Calculated properties

According to DFT-PBEsol, Pt3Ni3GeSi2 (I-4m2) has an E_form of -0.50 eV per atom. According to vdW-DF2, CuSnO2 (P4mm) has an E_form of -1.04 eV per atom. According to SevenNet-0 (machine-learned potential), GaAlN2 (P3m1) (P3m1 order with 33% unlike pairs) has an E_form of -0.99 eV per atom. At the revPBE level, Sc2MnFeO6 (R3) (remark: not the ground state; doubtful: it includes the strain energy of another functional's geometry) shows an E_form of -2.41 eV per atom. At the DFT-r2SCAN level, rock salt caesium bromide (Fm-3m) shows an E_form of -2.12 eV per atom. In the lab, CsBr (CsCl type, Pm-3m) shows a formation enthalpy of -94.3 kcal/mol (298 K). According to PBE+U, BaBi2Mn2O8 (R-3) has an E_form of -1.82 eV per atom. According to DFT-PBEsol, PbZnTe2 (R3m) has an E_form of -0.21 eV per atom. At the DFT-r2SCAN level, HfNb2TiC4 (R3m) shows an E_form of -0.91 eV per atom. According to DFT-PBE, Na2NiAs2 (Cmcm) has an E_form of -0.38 eV per atom. According to DFT-PBE, SiWO5 (I4mm) (remark: doubtful: it includes the strain energy of another functional's geometry) has an E_form of -2.14 eV per atom. At the SevenNet-0 (machine-learned potential) level, Pb2BiNbO6 (Amm2) shows an E_form of -1.66 eV per atom. At the PBE+U level, Hg2CrO3 (C2/c) shows an E_form of -1.21 eV per atom. At the DFT-PBE level, TiAuAg2 (P4/mmm) (remark: doubtful: it includes the strain energy of another functional's geometry) shows an E_form of 0.03 eV per atom. At the MACE-MPA-0 (machine-learned potential) level, Hf2ZrVSe8 (P-3m1) (remark: doubtful: it includes the strain energy of another functional's geometry) shows an E_form of -1.14 eV per atom. At the DFT-r2SCAN level, Zn4Hg2SeSTe4 (C2) shows an E_form of -0.47 eV per atom. At the PET-OMat-S+D3(BJ) (machine-learned potential) level, CsHgBr3 (P63mc) shows an E_form of -1.26 eV per atom. According to DFT-PBEsol, CuIn4 (I4/mmm) has an E_form of 0.06 eV per atom. According to MACE-MPA-0 (machine-learned potential), GdYbAl2O6 (P-3m1) has an E_form of -3.08 eV per atom. According to DFT-PBEsol, InAl4Sb5 (Cm) has an E_form of -0.10 eV per atom. At the DFT-r2SCAN level, Pb7Sn (P3m1) shows an E_form of 0.17 eV per atom. According to r2SCAN+rVV10, Pt2In3Ga (P-4m2) (remark: doubtful: it includes the strain energy of another functional's geometry) has an E_form of -0.56 eV per atom. According to TPSS, Pb2Au3Sb3O8 (R32) (remark: doubtful: it includes the strain energy of another functional's geometry) has an E_form of -0.57 eV per atom. At the PBEsol+D3(BJ) level, Cs2SnAs2 (Ibam) (remark: doubtful: it includes the strain energy of another functional's geometry) shows an E_form of -0.44 eV per atom. According to LAK, Hf3ZrTi2N6 (C2/m) (remark: doubtful: it includes the strain energy of another functional's geometry) has an E_form of -1.80 eV per atom.